Formula & Space group & Functional & B0 [GPa] \\
\hline
CaZn6Al & P4/mmm & DFT (r2SCAN) & 65 \\
Sr₃In₂ & C2/c & DFT (r2SCAN) & 26 \\